DFT results

According to GAM, KAlSi (P-6m2) has a hole conductivity effective mass (directional harmonic mean) of 0.528 mₑ, a Hill-averaged shear modulus GH of 23.64 GPa, an E_Hill of 57.55 GPa, a C11 of 115.2 GPa and a C12 of 33.04 GPa.

At the DFT-HSE06 level, ScPdAs (No. 216) shows a theoretical minimum direct band gap of 1.097 eV and a hole conductivity effective mass (directional harmonic mean) of 0.176 mₑ.

According to PBE0, Zn2AlBiO6 (No. 146) (ε_biax = -3% in the (11-20) plane) has a theoretical minimum direct band gap of 3.314 eV.

According to DFT-PBEsol, Sc2PBi (No. 194) has a volume of 21.7 Å^3/atom.

According to DFT-HSE06, K2ZnSnTe4 (I-42m) has a theoretical E_gap of 1.36 eV.

At the DFT-r2SCAN level, černýite (copper cadmium tin sulfide) (uniaxial strain ε = +1.2% along [100]) shows an elastic strain energy of 0.404 meV per atom and a stress along the uniaxial loading direction (positive for tension) of 0.518 GPa.

According to DFT-HSE06, V5Mo2 (I4/mmm) has a volume of 13.6 Å^3/atom.

According to DFT-r2SCAN, AgCuHgGeSe4 (No. 82) (ε_biax = +0.5% in the (100) plane) has a unit-cell parameter c of 11.39 Å, a theoretical density of 6.341 g cm⁻³, a nearest-neighbor distance averaged over all atoms of 2.469 Å, a minimum distance from Ag to its nearest neighbors of 2.628 Å, a longest Ag–neighbour distance in the first coordination sphere of 2.630 Å and an εzz (z normal to the (100) plane) of -0.684 %.